DFT results

A Rh dopant on a Hf site in monoclinic HfO₂ (space group P2₁/c) (q = +1, S = 1, approximate C1 symmetry) was studied in HSE06, where its spin population summed over all Hf atoms equals 0.00 electrons, its spin population summed over all O atoms equals 0.85 electrons and its spin population summed over all Rh atoms equals 1.15 electrons.